Calculated properties

Calculations on the (010) surface plane of BaAs₃ (P2₁/c) (thickness t = 7.8 Å) with hybrid DFT (HSE06) (remark: doubtful: the gap is so narrow that the bands may be crossed or inverted) yield a calculated Eg of 0.12 eV. With hybrid DFT (HSE06), we obtain for TlScO2 (Ima2) a calculated Eg of 3.59 eV. Calculations on Cs₂PdAuO₄ (Amm2) with DFT (r2SCAN) yield a calculated Eg of 0.00 eV. With DFT (r2SCAN), we obtain for ordered CdSe₀.₅Te₀.₅ (Pmn2₁) a calculated Eg of 0.86 eV.